Calculated properties

ScTeCl in Pmmn, no. 59 by optPBE-vdW -> E_f -1.73 eV/atom
Al4InN2As3 in R3m, no. 160 by vdW-DF3-opt2 (remark: doubtful: it includes the strain energy of another functional's geometry) -> E_f -0.37 eV/atom
C12H4At4Se2S4 in P-1, no. 2 by MS1 (remark: doubtful: it includes the strain energy of another functional's geometry) -> E_f 0.28 eV/atom
ZnRhSr2N in P4/mmm, no. 123 by PBEsol -> E_f -0.47 eV/atom